Computed values

HSE06 gives low-density amorphous InGaZnO₄ (mass density 4.75 g/cm³) containing an H_i defect (avg. of 3 sites, 2 In + 1 Ga around the O of the OH group) (remark: a learned potential made the glass; not checked against measurements) a lowest single-hop barrier (charge +1, the proton moves to another O) of 0.70 eV. rev-vdW-DF2 gives adsorbed Ta(C₂H₅)Cl₄ + adsorbed H → adsorbed TaCl₄ + adsorbed C₂H₆ on Al-terminated Al₃Ta(110) a Ta-C distance in the transition state (breaking bond) of 2.50 Å, a C-H distance in the transition state (forming bond) of 1.41 Å, a magnitude of the transition state's imaginary frequency (rigid slab) of 731 cm-1, a net Bader charge on the adsorbate in the transition state of -1.88 e and a zero-point correction to the forward barrier of 0.02 eV. r²SCAN ΔSCF gives the O–C complex (ON–CSi) in beta-Si₃N₄ (space group No. 176) (charge -1, on the N site with 3 Si at 1.73 to 1.74 Å, atom: Si with 1 O at 1.63 Å and 3 N at 1.72 to 1.73 Å, 1.6 Å from the defect) (remark: such values missed their lab check; the frozen core may make Si's shifts 10 to 20% too large) a core-level Si 2p binding-energy shift (relative to the perfect crystal) of -0.21 eV, an initial-state part of the Si 2p shift (relative to the perfect crystal) of -0.35 eV and a final-state (screening) part of the Si 2p shift (relative to the perfect crystal) of 0.14 eV. r²SCAN with spin–orbit coupling predicts that cubic perovskite SrNbO3 (space group Pm-3m) (r2SCAN structure) has a product ρλ of resistivity and mean free path (constant mean free path) of 14.9 ×10⁻¹⁶ Ω m². r²SCAN+rVV10 gives a C atom (bonded to 3 H and C; one of 2 alike) of intact adsorbed acetylacetone (enol) on dried amorphous SiO2, with strained, exposed Si and 1.4 free OH per nm² (coverage 0.69 per nm²) (remark: one small patch, and a learned potential made the glass; the surface is metastable, as it has a lower form; at best metastable, as a reacted form is lower) a bond length C-H of 1.09 Å, a bond length C-C of 1.48 Å and a height above the adsorbate-free surface's top heavy atom of 1.0 Å. r²SCAN+rVV10 gives an isolated slab with 8 metal-atom layers built from bulk ferroelectric Pca21 ZrO₂ in the (011) orientation (peroxide-type oxygen adsorption on both sides, 3 O per side per 38 Å² cell, polar c-axis) (remark: not checked against measurements) a mean bond length of peroxide O bound to 3 cations (at the polarization's positive face) of 2.26 Å and a mean Bader charge of peroxide O bound to 3 cations (at the polarization's positive face) of -0.78 e. RPBE//rev-vdW-DF2 predicts that adsorbed O atom on C₆H₆-precovered Mo(110), C₆H₆ precoverage 1.7 × 10¹⁴ cm⁻² (simulation cell of 1.75 nm² in the surface plane) (remark: the same calculation in rev-vdW-DF2 missed its lab check on clean surfaces; the clean surface's cell may differ in width) has a change in adsorption energy from the clean surface (positive if weaker) of -0.01 eV. HSE06 predicts that the F–F complex (Fᵢ–F_{O}) in monoclinic HfO₂ (space group No. 14) (charge +1, spin 1/2, on the O site with 3 Hf at a mean 2.08 Å, about C1 symmetry, nucleus: Hf with 7 O at 2.06 to 2.20 Å, 2.16 Å from the atom with the most spin) (remark: a lower, rearranged state exists; the isotropic part lacks core polarization) has an isotropic ¹⁷⁷Hf hyperfine coupling a of -19.2 MHz and an axial ¹⁷⁷Hf hyperfine coupling b (A∥ = a + 2b) of -0.78 MHz.